Formula; Theory; B-Cl bond length to the leaving ligand in the reactant [Å]; Total Mayer-Wiberg bond order to the leaving ligand; Compliance-based force constant of the bond that breaks [N/m]; Atoms-in-molecules (AIM) charge on the leaving ligand in the reactant [e]; Vertical electronic dissociation energy (unrelaxed fragments) [kJ mol⁻¹]
gas-phase reaction BCl2(NH2) → BCl(NH2) + Cl; PBE0-D3(BJ); 1.761; 1.12; 336; -0.72; 507